Simulation summary

r2SCAN+rVV10 run on Sr/W co-substituted Pca2₁ ZrO₂ (Sr on 6.25% of cation sites, W on 6.25% of cation sites), unstressed, one Zr₂₈Sr₂W₂O₆₄ SQS, uniform polarization inversion, polar → tetragonal → reversed polar (remark: not checked against measurements) finished: energy offset of the reversed-polarization state from the starting state, without dopant migration = -12.0 meV per formula unit, Ps along c (ΔP/2) = 50.6 μC/cm²
LDA run on tetragonal P42/nmc ZrO₂ with Sc substituting 12.5% of the cation sites and charge-compensating vacancies on 3.12% of the O sites, coherent with the (001) plane of the polar phase at 0% biaxial strain, in its own most stable orientation, one SQS supercell (Zr₂₈Sc₄O₆₂) (remark: not checked against measurements) finished: average high-frequency dielectric constant ε∞ = 5.46
transition-state theory on PBEsol with r2SCAN+rVV10's prefactor run on Ge adatom on Al(110) (remark: the same calculation in r2SCAN+rVV10 missed its lab check on barriers) finished: single-path hopping rate in the most favorable direction at 25 °C = 4.9 s⁻¹, single-path hopping rate in the most favorable direction at 100 °C = 1100 s⁻¹, single-path hopping rate in the most favorable direction at 250 °C = 510000 s⁻¹, single-path hopping rate in the most favorable direction at 400 °C = 1.6e+07 s⁻¹
HSE06 ΔSCF on r2SCAN+rVV10 geometries run on (2×1)-reconstructed Si(100) surface with each dimer atom capped by one F, O atom (in CH2O2; bonded to H and C) of reacted HCOOH (inserted into a surface Si-Si bond), areal coverage of 0.85 per square nanometer (remark: not checked against measurements; other products may be lower) finished: O 1s core-level shift (CLS) from the O with H and C as bonded neighbors in an isolated HCOOH molecule = -1.39 eV
rev-vdW-DF2 run on reaction Al(dmap)* → Al* + dmap* on Al/Cu-terminated θ-CuAl2(101), dmap: 1-dimethylamino-2-propoxide (remark: the saddle has no imaginary mode on a rigid slab) finished: breaking Al-N bond distance at the TS = 3.16 angstrom, total net Bader charge of the adsorbed species in the TS geometry = -0.66 e, zero-point energy correction to the forward activation energy = -0.06 eV
HSE06 run on Al₂O₃ on In₃GaZn₂O₈ (both amorphous), Al atom (bonded to 5 O at 1.85 to 1.93 Å; 2.3 Å from the defect's centre; 0.7 Å into the amorphous Al2O3 from the interface) at an O vacancy (charge 0; 0.4 Å into the amorphous Al2O3 from the interface) in a stack (remark: one small model of the interface) finished: IAO atomic charge of aluminum in the electronic ground state = 1.19 e
r2SCAN ΔSCF on r2SCAN+rVV10 geometries run on OH-terminated α-cristobalite SiO₂(101) bearing 4.9 single Si–OH groups per square nanometer, surface O atom (bonded to Si, and to Zn of the adsorbate; 0.4 Å below the adsorbate-free surface's top heavy atom) beside the adsorbed product of the step O-ZnCl* + Sb(SiMe3)3 → O-Zn(Sb(SiMe3)2)* + SiMe3Cl (earlier: ZnCl2 binds at O-H and loses Cl as HCl), areal coverage of 0.61 per square nanometer (remark: its lab check passed, but had no case like this; the product may have lower forms) finished: initial-state contribution to the O 1s core-level shift relative to the substrate peak = -0.96 eV
r2SCAN+rVV10 run on free-standing (111) slab of polar orthorhombic (Pca21) Hf₀.₅Zr₀.₅O₂ with 5 cation layers, polar axis c, Hf and Zr in alternating planes, 1 O²⁻ added on the positive face and 1 O²⁻ removed from the negative face per 45 Å² cell (remark: not checked against measurements; the k-mesh can miss a band edge) finished: electron affinity E_vac − EC (bulk EC, surface with positive bound polarization charge) = 1.76 eV, electron affinity from the bulk CBM at the negative polar surface = 1.49 eV
r2SCAN run on oxygen vacancy in amorphous tin–zinc oxide (Sn:Zn atomic ratio 2:1) (remark: a learned potential made the glass; probably too shallow; leaves out levels buried in the valence band; some of its traps are shallow in r2SCAN, and may ionise in a larger cell) finished: site-to-site standard deviation of the filled Kohn-Sham defect level, q = 0 = 0.35 eV
r2SCAN run on Ni-site Cu at the commensurate NiAl(110)/TaN(0001) heterointerface, with TaN in the WC structure type and Ta-terminated, solute occupying the most open Ni site, one per 1.51 nm², surface cells matched 13:20, rotated by 16.1°, TaN strained 1.5% and -0.6% (remark: not checked against measurements; an idealized interface, with no sites tried inside the TaN) finished: energy change on moving the solute from a substitutional site in bulk NiAl to the segregation site = -0.03 eV
r2SCAN run on amorphous form of Ga₂O₃, Ga atom (bonded to 4 O; 3.77 Å from the defect) at interstitial H (charge -1; as a hydroxyl; nearest metals Ga at 2.4 Å, Ga at 2.4 Å, Ga at 2.5 Å, Ga at 3.0 Å and Ga at 3.2 Å) (remark: such values missed their lab check; a learned potential made the glass; metals trap two of the electrons; the sign means little, as η is near 1) finished: ⁷¹Ga C_Q = -9.4 MHz, EFG tensor asymmetry = 0.99
r2SCAN + Kubo-Greenwood on PBEsol geometries run on Ti₆₀W₁₅N₂₅ with an amorphous structure, melt-quenched, static structure (remark: this method missed its lab check on glasses; a learned potential made the glass) finished: zero-temperature resistivity = 200 μΩ-cm
HISS + transition-state theory with a kT/h prefactor run on O vacancy close to the o-Hf₀.₅Zr₀.₅O₂(100)/a-SiO₂ heterointerface, 1.8 Å into the orthorhombic Hf0.5Zr0.5O2 from interface 1, total charge +2, reaction: H in the O vacancy + H on a nearby anion → the vacancy + H2 (remark: one path at one site in one model; the vacancy has moved by the end; may include a change elsewhere in the stack; not checked against measurements) finished: log10 of the reverse-reaction rate per second with zero-point vibrational energy correction, 125 °C = -31.7, log10 of the reverse-reaction rate per second with zero-point vibrational energy correction, 400 °C = -13.2
PBEsol on rescaled r2SCAN geometries run on diniobium nitride (P3̄1m), Cl bound to the N vacancy, lowest in energy of the symmetry-distinct N sites, Cl–Nb coordination number 6 (remark: not checked against measurements; the lowest interstitial has a host atom off its site, which may take a high barrier to reach; in the undisturbed crystal it would dissolve less, bind to vacancies more strongly and perhaps move faster) finished: vacancy trapping energy of interstitial chlorine neglecting zero-point energy (positive when trapping is favorable) = 2.21 eV, trapping energy of interstitial chlorine at the vacancy (positive if trapping is favourable, including r2SCAN zero-point energy) = 2.21 eV
DD-PBE0 on HSE06 geometries run on m-zirconia, Fe at the Zr position, charge -2, spin 2, about C1 symmetry, nucleus: Zr with 7 O at 1.96 to 2.34 Å, 3.87 Å from the atom with the most spin (remark: not checked against measurements) finished: ⁹¹Zr nuclear quadrupole coupling constant (NQCC) = -21.7 MHz
HSE06 on r2SCAN+rVV10 geometries run on single H-WTe₂ sheet on a polar single sheet of Ga₂S₃ in the α-In₂Se₃ structure type, 1×1 on 1×1 cells, the polar layer strained to fit, the polar layer's dipole away from H-WTe2, which lies on its sixfold side (remark: not checked against measurements) finished: calculated energy band gap = 0.42 eV